First-principles data

According to harmonic transition-state theory on RPBE//rev-vdW-DF2, the reaction Ir(acac)(CO)2* → Ir(CO)2* + acac* on Ir(111) precovered with 11.2 Al per nm² (1.61 nm² cell, acac: acetylacetonate) (remark: the surface itself rearranges; a bond is so stretched that an adsorbate may be little more than its pieces; the layer rearranges into a higher form than its reference, and a lower one may exist; it may split as it lands; the search may have missed a lower arrangement of the layer; no saddle was found on the path; may be too fast, as any rise to the separated fragments isn't counted) has a log10 of the forward rate constant in s⁻¹ at 200 °C of 11.6, a log10 of the forward rate constant in s⁻¹ at 300 °C of 12.0 and a log10 of the forward rate constant in s⁻¹ at 400 °C of 12.2.
According to harmonic transition-state theory on RPBE//rev-vdW-DF2, the reaction RuO(dmpd)* → RuO* + dmpd* on Ru(0001) (dmpd: 2,4-dimethylpentadienyl) (remark: close to its periodic image, so may depend on the cell's size; the barrier may be far too high, as the path may not begin at the reactant's lowest pose; the saddle is mainly another motion than the bond's breaking) has a log10 of the forward rate constant in s⁻¹ at 200 °C of 2.3, a log10 of the forward rate constant in s⁻¹ at 300 °C of 4.1, a log10 of the forward rate constant in s⁻¹ at 400 °C of 5.4 and a log10 of the site-normalized backward rate constant in s⁻¹ at unit coverages, 300 °C of 0.7.
According to harmonic transition-state theory on RPBE//rev-vdW-DF2, the surface reaction CH3OH_ads → CH2OH_ads + H_ads on Mo(321) with 3.0 × 10¹⁴ cm⁻² of preadsorbed (CH3)3CN (A = 1.67 nm²) (remark: the layer has a lower arrangement that the search missed; the layer rearranges into a higher form than its reference, and a lower one may exist; the search may have missed a lower arrangement of the layer) has a log10 of the forward rate constant in s⁻¹ at 200 °C of 0.2, a log10 of the forward rate constant in s⁻¹ at 300 °C of 2.4, a log10 of the forward rate constant in s⁻¹ at 400 °C of 3.9 and a log10 of the site-normalized backward rate constant in s⁻¹ at unit coverages, 300 °C of -4.0.
According to harmonic transition-state theory on RPBE//rev-vdW-DF2, SiClI2* decomposition to SiI2* + Cl* on the Si termination of C49-TiSi2(021) in the a < c < b cell setting (remark: the surface itself rearranges; an adsorbate has partly split) has a log10 of the forward rate constant in s⁻¹ at 200 °C of 6.6, a log10 of the forward rate constant in s⁻¹ at 300 °C of 7.8 and a log10 of the forward rate constant in s⁻¹ at 400 °C of 8.6.